Simulation summary

[r2SCAN meta-GGA] rhombohedral Sr4S3(10-11) surface (#166), 7.3 Å film (remark: doubtful): electronic DOS in a window of about ±0.2 eV centered on the Fermi energy = 0.468 states/eV per atom